H_i in a supercell of a-Al2O3 between TiN(001) electrode slabs with an added 5.2 O per nm², depth in electrode 3.2 Å (from interface 1), sheet density 8.6×10¹³ cm⁻² by HSE06 (remark: one site in one model) -> net atomic charge of H from Bader analysis -0.39 e